Computed values

compound	case	theory	remark	result
non-crystalline In–Ga–Zn oxide with [In]:[Ga]:[Zn] = 3:1:2	O vacancy (charge +1; the missing O was bonded to 3 In; nearest metals In at 2.0 Å, In at 2.0 Å, In at 2.2 Å, Ga at 3.5 Å and Zn at 3.7 Å)	HSE06 on r2SCAN geometries	not checked against measurements; a learned potential made the glass; this form is never the stable one in HSE06	standard deviation σ of the entire In, Ga and H hyperfine pattern in ESR 219.3 mT; RMS field spread σB of the whole In, Ga and H EPR hyperfine pattern about its center of gravity (largest single-nucleus contribution excluded) 97.2 mT; spin participation ratio (as a fraction of a cell of about 170 atoms) 0.069
non-crystalline In–Ga–Zn oxide with [In]:[Ga]:[Zn] = 2:1:2	O vacancy holding one H (charge 0; with one electron trapped on metals)	LAK on r2SCAN geometries	not checked against measurements; a learned potential made the glass; such forms are almost never the stable ones; most sites may ionize in a larger cell	rms width of the whole ESR spectrum from In, Ga and H hyperfine splittings (mean of 5 sites) 374.1 mT; standard deviation σ of the entire electron paramagnetic resonance spectrum due to indium, gallium and hydrogen hyperfine splittings, smallest of 5 sites 106.0 mT; SD of the complete ESR hyperfine pattern from In, Ga and H (maximum of 5 sites) 713.5 mT; 1σ scatter over 5 sites in the square root of the second central moment of the full ESR spectrum from In, Ga and H hyperfine splittings 267.0 mT
amorphous In-Ga-Zn oxide (In:Ga:Zn = 1:3:6)	O vacancy (charge +1; the missing O was bonded to 4 Zn; nearest metals Zn at 1.9 Å, Zn at 2.0 Å, Zn at 2.8 Å, Zn at 2.9 Å and Zn at 3.2 Å)	LAK on r2SCAN geometries	not checked against measurements; a learned potential made the glass; this form is never the stable one in HSE06	standard deviation σ of the entire In, Ga and H hyperfine pattern in ESR 3.4 mT; RMS field spread σB of the whole In, Ga and H EPR hyperfine pattern about its center of gravity (largest single-nucleus contribution excluded) 2.7 mT; spin participation ratio (as a fraction of a cell of about 150 atoms) 0.051
amorphous Ga-Zn mixed oxide with a molar Ga-to-Zn ratio of 1:1	O vacancy holding one H (charge 0; as H on metal; the missing O was bonded to 2 Ga and 2 Zn; nearest metals Ga at 1.8 Å, Ga at 1.8 Å, Zn at 2.3 Å, Zn at 2.3 Å and Zn at 3.5 Å)	LAK on r2SCAN geometries	not checked against measurements; a learned potential made the glass; this form is never the stable one in HSE06	standard deviation σ of the entire In, Ga and H hyperfine pattern in ESR 123.2 mT; RMS field spread σB of the whole In, Ga and H EPR hyperfine pattern about its center of gravity (largest single-nucleus contribution excluded) 2.6 mT; spin participation ratio (as a fraction of a cell of about 160 atoms) 0.029
non-crystalline In–Ga–Zn oxide with [In]:[Ga]:[Zn] = 3:1:1	O vacancy (charge +1; the missing O was bonded to 3 In; nearest metals In at 2.0 Å, In at 2.1 Å, In at 2.3 Å, In at 3.3 Å and Ga at 3.6 Å)	LAK on r2SCAN geometries	not checked against measurements; a learned potential made the glass; it may ionize in a larger cell; this form is never the stable one in HSE06	standard deviation σ of the entire In, Ga and H hyperfine pattern in ESR 173.6 mT; RMS field spread σB of the whole In, Ga and H EPR hyperfine pattern about its center of gravity (largest single-nucleus contribution excluded) 117.4 mT; spin participation ratio (as a fraction of a cell of about 170 atoms) 0.118
non-crystalline In–Ga–Zn oxide with [In]:[Ga]:[Zn] = 1:4:1	O vacancy holding one H (charge 0; as H on metal; the missing O was bonded to 1 In, 1 Ga and 1 Zn; nearest metals Ga at 1.7 Å, In at 1.8 Å, Zn at 2.1 Å, Ga at 3.5 Å and Zn at 3.6 Å)	LAK on r2SCAN geometries	not checked against measurements; a learned potential made the glass; it may ionize in a larger cell; this form is never the stable one in HSE06	standard deviation σ of the entire In, Ga and H hyperfine pattern in ESR 171.1 mT; RMS field spread σB of the whole In, Ga and H EPR hyperfine pattern about its center of gravity (largest single-nucleus contribution excluded) 49.8 mT; spin participation ratio (as a fraction of a cell of about 170 atoms) 0.051
amorphous In-Ga mixed oxide with a molar In-to-Ga ratio of 1:2	O vacancy (charge +1; the missing O was bonded to 3 Ga; nearest metals Ga at 1.9 Å, Ga at 2.0 Å, Ga at 2.5 Å, In at 3.2 Å and Ga at 3.3 Å)	r²SCAN	not checked against measurements; a learned potential made the glass; it may ionize in a larger cell; this form is never the stable one in HSE06	standard deviation σ of the entire In, Ga and H hyperfine pattern in ESR 110.2 mT; RMS field spread σB of the whole In, Ga and H EPR hyperfine pattern about its center of gravity (largest single-nucleus contribution excluded) 24.7 mT; spin participation ratio (as a fraction of a cell of about 180 atoms) 0.032
amorphous Ga-Zn mixed oxide with a molar Ga-to-Zn ratio of 2:1	O vacancy holding one H (charge 0; as H on metal; the missing O was bonded to 3 Ga; nearest metals Ga at 1.5 Å, Ga at 2.0 Å, Ga at 2.7 Å, Zn at 2.8 Å and Zn at 3.4 Å)	LAK on r2SCAN geometries	not checked against measurements; a learned potential made the glass; this form is never the stable one in HSE06	standard deviation σ of the entire In, Ga and H hyperfine pattern in ESR 42.3 mT; RMS field spread σB of the whole In, Ga and H EPR hyperfine pattern about its center of gravity (largest single-nucleus contribution excluded) 3.8 mT; spin participation ratio (as a fraction of a cell of about 170 atoms) 0.040
non-crystalline In–Ga–Zn oxide with [In]:[Ga]:[Zn] = 1:1:4	O vacancy (charge +1; the missing O was bonded to 2 Ga and 2 Zn; nearest metals Ga at 1.8 Å, Ga at 1.9 Å, Zn at 2.5 Å, Zn at 2.7 Å and Zn at 3.3 Å)	LAK on r2SCAN geometries	not checked against measurements; a learned potential made the glass; it may ionize in a larger cell; this form is never the stable one in HSE06	standard deviation σ of the entire In, Ga and H hyperfine pattern in ESR 91.8 mT; RMS field spread σB of the whole In, Ga and H EPR hyperfine pattern about its center of gravity (largest single-nucleus contribution excluded) 34.9 mT; spin participation ratio (as a fraction of a cell of about 160 atoms) 0.053
reduced-density amorphous InGaZnO4 (ρ = 5.24 g cm⁻³)	O vacancy (charge +1; the missing O was bonded to 2 In, 1 Ga and 1 Zn; nearest metals Ga at 1.8 Å, Zn at 2.3 Å, In at 2.4 Å, In at 3.1 Å and Ga at 3.7 Å)	LAK on r2SCAN geometries	not checked against measurements; a learned potential made the glass; this form is never the stable one in HSE06	standard deviation σ of the entire In, Ga and H hyperfine pattern in ESR 84.5 mT; RMS field spread σB of the whole In, Ga and H EPR hyperfine pattern about its center of gravity (largest single-nucleus contribution excluded) 24.1 mT; spin participation ratio (as a fraction of a cell of about 170 atoms) 0.038
amorphous In-Ga mixed oxide with a molar In-to-Ga ratio of 1:5	O vacancy holding one H (charge 0; as H on metal; the missing O was bonded to 1 In and 2 Ga; nearest metals In at 1.9 Å, Ga at 2.0 Å, Ga at 2.3 Å, Ga at 3.2 Å and Ga at 3.6 Å)	HSE06 on r2SCAN geometries	not checked against measurements; a learned potential made the glass; this form is never the stable one in HSE06	standard deviation σ of the entire In, Ga and H hyperfine pattern in ESR 274.3 mT; RMS field spread σB of the whole In, Ga and H EPR hyperfine pattern about its center of gravity (largest single-nucleus contribution excluded) 48.9 mT; spin participation ratio (as a fraction of a cell of about 180 atoms) 0.044
non-crystalline In–Ga–Zn oxide with [In]:[Ga]:[Zn] = 2:1:3	O vacancy (charge +1; the missing O was bonded to 1 Ga and 2 Zn; nearest metals Ga at 1.7 Å, Zn at 2.0 Å, Zn at 2.1 Å, Zn at 3.0 Å and Ga at 3.5 Å)	HSE06 on r2SCAN geometries	not checked against measurements; a learned potential made the glass; this form is never the stable one in HSE06	standard deviation σ of the entire In, Ga and H hyperfine pattern in ESR 82.3 mT; RMS field spread σB of the whole In, Ga and H EPR hyperfine pattern about its center of gravity (largest single-nucleus contribution excluded) 11.2 mT; spin participation ratio (as a fraction of a cell of about 160 atoms) 0.033